Simulation summary

Q: What does r²SCAN give for a (1 0 0)-oriented WAlO$_{4}$ surface (Cmmm) (slab thickness = 12.7 Å)?
A: The mean distance to the nearest neighbour is 1.824 Å, the distance between the film's outermost nuclei is 12.65 Å and the shortest distance between two atoms is 1.666 Å.

Task: estimate the GGA-PBEsol result for a (1 1 0)-oriented Co$_{4}$NiIn$_{5}$ surface (P4/mmm) (slab thickness = 8.7 Å).
Answer: mean distance to the nearest neighbour 2.613 Å, distance between the film's outermost nuclei 6.983 Å and shortest distance between two atoms 2.547 Å

Q: What does r2SCAN+D3(BJ) give for a 2D sheet of Ta$_{2}$CrS$_{5}$Se (Cm) (2-layer-thick film)?
A: The mean distance to the nearest neighbour is 2.420 Å, the height between the outermost atoms is 9.402 Å and the mean spacing of the layers is 6.189 Å.

Q: What does r²SCAN give for a (10$\bar{1}$0)-oriented D019 WIr$_{3}$ surface (P6$_{3}$/mmc) (slab thickness = 9.5 Å)?
A: The mean distance to the nearest neighbour is 2.662 Å, the distance between the film's outermost nuclei is 7.740 Å and the shortest distance between two atoms is 2.637 Å.

Task: estimate the r²SCAN result for the (100) surface of Rb5Cl4I (I4/mmm) (9.6 Å film).
Answer: mean distance to the nearest neighbour 3.286 Å, distance between the film's outermost nuclei 8.695 Å and shortest distance between two atoms 3.227 Å

Task: estimate the r²SCAN result for a (0 1 0)-oriented Pt$_{4}$Pd$_{3}$ surface (Immm) (slab thickness = 3.9 Å).
Answer: mean distance to the nearest neighbour 2.632 Å, distance between the film's outermost nuclei 2.197 Å and shortest distance between two atoms 2.571 Å

Task: estimate the r²SCAN result for the (010) surface of NiCu4Al2 (Cm) (3.6 Å film).
Answer: mean distance to the nearest neighbour 2.399 Å, distance between the film's outermost nuclei 2.087 Å and shortest distance between two atoms 2.359 Å

Task: estimate the r²SCAN result for a (1 1 0)-oriented TiTaMoCo surface (F$\bar{4}$3m) (slab thickness = 8.7 Å).
Answer: mean distance to the nearest neighbour 2.574 Å, distance between the film's outermost nuclei 6.528 Å and shortest distance between two atoms 2.476 Å

Task: estimate the r²SCAN result for a (1 0 0)-oriented V$_{2}$PtSi$_{2}$ surface (P4/mbm) (slab thickness = 12.4 Å) (remark: doubtful).
Answer: mean distance to the nearest neighbour 2.417 Å, distance between the film's outermost nuclei 11.37 Å and shortest distance between two atoms 2.302 Å

Task: estimate the GGA-PBEsol result for the (100) surface of Sr2GdO4 (Pbam) (15.3 Å film).
Answer: mean distance to the nearest neighbour 2.282 Å, distance between the film's outermost nuclei 14.43 Å and shortest distance between two atoms 2.105 Å

Task: estimate the GGA-PBEsol result for a (001) film of AuAg4 (about 10 Å thick ({100} on the underlying cubic axes), with Li for the outermost Ag).
Answer: mean distance to the nearest neighbour 2.718 Å and distance from a replaced site to the nearest atom of the rest of the film 2.685 Å

Q: What does HSE give for a (11$\bar{2}$0)-oriented YScCS surface (P6$_{3}$mc) (slab thickness = 7.1 Å)?
A: The mean distance to the nearest neighbour is 2.279 Å, the distance between the film's outermost nuclei is 5.830 Å and the shortest distance between two atoms is 2.099 Å.

Task: estimate the r²SCAN result for a (1 0 0)-oriented Sc$_{2}$Ni$_{2}$Si surface (Immm) (slab thickness = 7.8 Å).
Answer: mean distance to the nearest neighbour 2.449 Å, distance between the film's outermost nuclei 5.919 Å and shortest distance between two atoms 2.291 Å

Q: What does r²SCAN give for the (10-10) surface of Y2Pt4InAl (P-3m1) (7.7 Å film)?
A: The mean distance to the nearest neighbour is 2.657 Å, the distance between the film's outermost nuclei is 6.254 Å and the shortest distance between two atoms is 2.529 Å.

Q: What does HSE give for a (11$\bar{2}$0)-oriented LuSF surface (R$\bar{3}$m) (slab thickness = 3.9 Å)?
A: The mean distance to the nearest neighbour is 2.342 Å, the distance between the film's outermost nuclei is 2.413 Å and the shortest distance between two atoms is 2.148 Å.

Q: What does r²SCAN give for the (100) surface of CePdAl3 (I4mm) (4.3 Å film)?
A: The mean distance to the nearest neighbour is 2.627 Å, the distance between the film's outermost nuclei is 2.464 Å and the shortest distance between two atoms is 2.476 Å.